Calculated properties

compound & space group & theory & density [g/cm3] & energy relative to competing phases [meV atom⁻¹] & cohesive energy per atom [eV atom⁻¹] & DOS(E$_{F}$) [per eV per atom] \\
\hline
ordered V$_{3}$Sb$_{0.5}$P$_{0.5}$ & F4$_{1}$32 & r2SCAN meta-GGA & 7.07 & 23 & 4.73 & 0.32 \\